With r²SCAN+rVV10, we obtain for Tl2AgInBr6 (P21/c) a ΔH_f of -0.88 eV per atom.